{"formula": "tetragonal SnSi7Ge8", "sg": "P-4m2", "case": "under 4 GPa pressure", "xc": "GFN1-xTB (tight binding)", "volume [Å³ per atom]": 22.6}
{"formula": "orthorhombic CdHg2Zn2S5", "sg": "Imm2", "case": "(010)-plane biaxial strain: -1.5%", "xc": "PET-MAD-S 1.6 (machine-learned potential)", "volume [Å³ per atom]": 22.7}